Simulation summary

* clean (110) surface of molybdenum, surface Mo atom (bonded to 10 Mo, and to Ga and Cl of the adsorbate; 0.1 Å above the adsorbate-free surface's top heavy atom) beside reacted GaCl3 (split into Ga (on Mo) and 3 × Cl (on Mo)), adsorption density 0.89 nm⁻²: r²SCAN+rVV10 (remark: other products may be lower) shortest bond length Mo-Mo 2.65 Å, longest bond length Mo-Mo 3.26 Å, bond length Mo-Ga (to the adsorbate) 2.59 Å, bond length Mo-Cl (to the adsorbate) 2.62 Å